Calculated properties

Within ωB97M-V/SMD//B3LYP-D4, Si-N bond breaking by acid hydrolysis (H3O⁺ in water, Si3N4 cluster model Si(NH2)3-NH2) (2 additional explicit H₂O, etchant at 1 mol L⁻¹, associative reaction path) (remark: this method missed its lab check) is found to have a ΔG of the reactant complex vs. separated reactants (25 °C) of -34.4 kJ/mol, a Gibbs energy of activation Δ‡G for TS1 measured from the isolated reactants (formation of the Si-O bond, 25 °C) of -22.3 kJ/mol, a relative Gibbs energy of intermediate 1 (adduct, 25 °C, separated reactants = 0) of -33.1 kJ/mol, a ΔG(TS2, 3 H transfers) vs. separated reactants at 25 °C of -19.9 kJ/mol, a free energy of intermediate 2 (an adduct) with respect to the isolated reactants at 25 °C of -103.6 kJ/mol and a Gibbs free energy of TS3 (Si-N bond cleavage) relative to the separated reactants at 25 °C of -69.0 kJ/mol.
the breaking of the Si-O bond in a cluster model of SiGe, SiH2(GeH3)-OH, by HF with H3O⁺ participation in the aqueous phase (with 3 extra water molecules treated explicitly, 1 mol L⁻¹ preassembled etchant, via an associative pathway) was studied in PBE0-D3(BJ)/SMD//B3LYP-D4 (remark: this method missed its lab check), where its ΔG of the reactant complex vs. separated reactants (25 °C) equals 23.0 kJ/mol, its relative Gibbs free energy of TS1 (Si-F bond forming and 3 H transfers, 25 °C, separated reactants set to zero) equals 46.9 kJ/mol, its free energy ΔG of the reaction intermediate referenced to infinitely separated reactants (adduct, 25 °C) equals 11.0 kJ/mol and its ΔG(separated reactants → product complex) at 25 °C equals 4.0 kJ/mol.
Within ωB97M-V/SMD//B3LYP-D4, the aqueous cleavage of the Zn-O bond of Zn(OH)(H2O)2-OZn(OH)(H2O)2 (a cluster model of an oxide of In, Ga, Zn or Sn, such as IGZO or ITO) by two HF (route starting with metal binding of the new group, in 1 M pre-associated etchant with 3 extra explicit solvent waters) (remark: this method missed its lab check; includes the metal's uptake of water; the metal may hold too few waters; forms with a further bridge, which can be much lower, were left out) is found to have a ΔG of the reactant complex vs. separated reactants (25 °C) of -70.5 kJ/mol, a Gibbs energy of activation Δ‡G for TS1 measured from the isolated reactants (formation of the Zn-F bond, 25 °C) of -56.5 kJ/mol, a free energy of intermediate 1 (bond not yet cleaved, new ligand other than water bound to the metal) at 25 °C with respect to the separated reactants of -81.1 kJ/mol, a relative free energy of TS2 at 25 °C (Zn-F bond formation, separated reactants taken as zero) of -57.8 kJ/mol, a Gibbs free energy change at 25 °C from the separated reactants to the second intermediate, with the bond intact and a new non-water ligand on the metal center of -82.0 kJ/mol and a ΔG(TS3, H transfer) vs. separated reactants at 25 °C of -44.8 kJ/mol.
Within PBE0-D3(BJ)/SMD//B3LYP-D4, the aqueous cleavage of the Ga-O bond of GaCl2(H2O)-OGa(OH)2(H2O) (a cluster model of Ga2O3) by HF (3 further explicit waters, etchant at 1 mol/L, a path on which the metal first binds the new group) (remark: this method missed its lab check; includes the metal's uptake of water; the metal may hold too few waters; forms with a further bridge, which can be much lower, were left out) is found to have a ΔG of the reactant complex vs. separated reactants (25 °C) of 1.7 kJ/mol, a Gibbs energy of activation Δ‡G for TS1 measured from the isolated reactants (formation of the Ga-F bond, 25 °C) of 25.7 kJ/mol, a free energy at 25 °C of the intermediate with the bond unbroken and a new non-aqua ligand on the metal centre, relative to the isolated reactants of -22.7 kJ/mol, a Gibbs energy at 25 °C of the second transition state, where the gallium–oxygen bond breaks, referenced to infinitely separated reactants of 13.7 kJ/mol and a ΔG(separated reactants → product complex) at 25 °C of -12.4 kJ/mol.
Within LC-ωPBE-D3(BJ)/SMD//B3LYP-D4, the wet-etch step in which OH⁻(aq) cleaves the Si-Si bond of SiH3-SiH3 (cluster model of Si) (4 additional explicit H₂O, etchant at 1 mol L⁻¹, associative reaction path) (remark: this method missed its lab check) is found to have a ΔG of the reactant complex vs. separated reactants (25 °C) of 29.5 kJ/mol, a Gibbs energy of activation Δ‡G for TS1 measured from the isolated reactants (formation of the Si-O bond, 25 °C) of 48.0 kJ/mol, a relative Gibbs energy of intermediate 1 (adduct, 25 °C, separated reactants = 0) of 39.4 kJ/mol, a Gibbs free energy of TS2 (Si–Si bond cleavage) relative to the separated reactants at 25 °C of 60.8 kJ/mol, a ΔG(separated reactants → Int2) at 25 °C, with the bond cleaved and a new substituent on the central atom of 45.3 kJ/mol and a ΔG(TS3, H transfer) vs. separated reactants at 25 °C of 43.4 kJ/mol.
the aqueous cleavage of the Ge-O bond of Ge(OH)3-OSiH3 (a cluster model of SiGe's oxide) by acid hydrolysis with H3O⁺ (1 further explicit water, etchant at 1 mol/L, associative path) was studied in PBE0-D3(BJ)/SMD//B3LYP-D4 (remark: this method missed its lab check; with so few waters the separated reactants lie too high, so the etchant seems too reactive), where its ΔG of the reactant complex vs. separated reactants (25 °C) equals 18.2 kJ/mol, its relative Gibbs energy of intermediate 1 (adduct, 25 °C, separated reactants = 0) equals 62.6 kJ/mol, its free energy of intermediate 2 (an adduct) with respect to the isolated reactants at 25 °C equals 47.3 kJ/mol, its Gibbs free energy change from the isolated reactants to the third transition state (coupled Ge-O cleavage and H transfer) at 25 °C equals 52.4 kJ/mol and its ΔG(separated reactants → product complex) at 25 °C equals 34.7 kJ/mol.
Within LC-ωPBE-D3(BJ)/SMD//B3LYP-D4, the aqueous cleavage of the Si-N bond of SiH(OH)2-NHSiH3 (a cluster model of silicon nitride) by OH⁻ with N(CH3)4⁺ (3 further explicit waters, etchant at 1 mol/L, its parts already together, associative path) (remark: this method missed its lab check) is found to have a ΔG of the reactant complex vs. separated reactants (25 °C) of -18.1 kJ/mol, a Gibbs energy of activation Δ‡G for TS1 measured from the isolated reactants (formation of the Si-O bond, 25 °C) of 37.8 kJ/mol, a free energy ΔG of the reaction intermediate referenced to infinitely separated reactants (adduct, 25 °C) of 1.9 kJ/mol, a ΔG‡ of TS2 (Si–N scission with 2 H transfers, 25 °C) measured from the separated reactants of 42.0 kJ/mol and a ΔG(separated reactants → product complex) at 25 °C of -35.8 kJ/mol.
Within ωB97M-V/SMD//B3LYP-D4, the aqueous cleavage of the Si-Si bond of SiH3-SiH3 (a cluster model of silicon) by water (6 further explicit waters, in pure water, associative path) (remark: this method missed its lab check) is found to have a ΔG of the reactant complex vs. separated reactants (25 °C) of 24.4 kJ/mol, a relative Gibbs free energy of TS1 (Si-O bond forming and 2 H transfers, 25 °C, separated reactants set to zero) of 114.0 kJ/mol, a relative Gibbs energy of intermediate 1 (adduct, 25 °C, separated reactants = 0) of 107.4 kJ/mol, a Gibbs free energy of TS2 (Si–Si bond cleavage) relative to the separated reactants at 25 °C of 120.1 kJ/mol, a ΔG(separated reactants → Int2) at 25 °C, with the bond cleaved and a new substituent on the central atom of 103.5 kJ/mol and a ΔG(TS3, H transfer) vs. separated reactants at 25 °C of 103.6 kJ/mol.
Si-O scission by HF(aq) in SiF3-OZr(OH)3 (Zr silicate cluster) (3 additional explicit H₂O, etchant at 1 mol L⁻¹, associative reaction path) was studied in ωB97M-V/SMD//B3LYP-D4 (remark: this method missed its lab check; includes the metal's uptake of water; the metal may hold too few waters; forms with a further bridge, which can be much lower, were left out), where its ΔG of the reactant complex vs. separated reactants (25 °C) equals -46.0 kJ/mol, its Gibbs energy of activation Δ‡G for TS1 measured from the isolated reactants (formation of the Si-F bond, 25 °C) equals -35.0 kJ/mol, its relative Gibbs energy of intermediate 1 (adduct, 25 °C, separated reactants = 0) equals -61.8 kJ/mol, its ΔG(TS2, 2 H transfers) vs. separated reactants at 25 °C equals -17.2 kJ/mol, its free energy of intermediate 2 (an adduct) with respect to the isolated reactants at 25 °C equals -44.6 kJ/mol and its ΔG(isolated reactants → TS3) at 25 °C with the Si-O bond forming in TS3 equals -31.5 kJ/mol.
Within ωB97M-V/SMD//B3LYP-D4, the aqueous cleavage of the Al-N bond of Al(NH2)2(NH3)-NHAl(NH2)2(NH3) (a cluster model of AlN) by H2O2 (keeping its O-O bond) (3 further explicit waters, etchant at 1 mol/L, a path on which the metal first binds the new group) (remark: this method missed its lab check; includes the metal's uptake of water; the metal may hold too few waters; forms with a further bridge, which can be much lower, were left out) is found to have a ΔG of the reactant complex vs. separated reactants (25 °C) of -219.6 kJ/mol, a Gibbs energy of activation Δ‡G for TS1 measured from the isolated reactants (formation of the Al-O bond, 25 °C) of -182.9 kJ/mol, a free energy at 25 °C of the intermediate with the bond unbroken and a new non-aqua ligand on the metal centre, relative to the isolated reactants of -234.1 kJ/mol, a Gibbs energy at 25 °C of the second transition state, where the aluminum–nitrogen bond breaks, referenced to infinitely separated reactants of -189.1 kJ/mol and a ΔG(separated reactants → product complex) at 25 °C of -237.3 kJ/mol.
the aqueous oxidation of the Si-H bond of Si-H on the dimer of a nine-atom cage cut from Si(100) and capped with H (a cluster model of silicon) by H2O2 with F⁻ (3 further explicit waters, etchant at 1 mol/L, its parts already together, multistep oxidation) was studied in r²SCAN-D4/SMD//B3LYP-D4 (remark: this method missed its lab check), where its ΔG of the reactant complex vs. separated reactants (25 °C) equals 21.9 kJ/mol, its relative Gibbs free energy of TS1 (Si-O bond forming and 2 H transfers, 25 °C, separated reactants set to zero) equals 73.4 kJ/mol, its free energy ΔG of the reaction intermediate referenced to infinitely separated reactants (adduct, 25 °C) equals 62.7 kJ/mol, its Gibbs free energy of TS2 (H–O formation, Si–H and O–O cleavage, H transfer) relative to the separated reactants at 25 °C equals 79.6 kJ/mol and its ΔG(separated reactants → product complex) at 25 °C equals -383.1 kJ/mol.
the aqueous cleavage of the Sn-O bond of Sn(OH)3-OIn(OH)2(H2O) (a cluster model of an oxide of In, Ga, Zn or Sn, such as IGZO or ITO) by oxalic acid (3 extra explicit H2O, [etchant] = 1 M, incoming ligand coordinates to the metal first) was studied in LC-ωPBE-D3(BJ)/SMD//B3LYP-D4 (remark: this method missed its lab check; includes the metal's uptake of water; the metal may hold too few waters; forms with a further bridge, which can be much lower, were left out), where its ΔG of the reactant complex vs. separated reactants (25 °C) equals -50.2 kJ/mol, its Gibbs energy of activation Δ‡G for TS1 measured from the isolated reactants (formation of the Sn-O bond, 25 °C) equals -41.8 kJ/mol, its free energy at 25 °C of the intermediate with the bond unbroken and a new non-aqua ligand on the metal centre, relative to the isolated reactants equals -104.4 kJ/mol, its free energy of the second transition state (Sn–O bond breaking and hydrogen transfer) with respect to the isolated reactants at 25 °C equals -30.8 kJ/mol and its ΔG(separated reactants → product complex) at 25 °C equals -91.0 kJ/mol.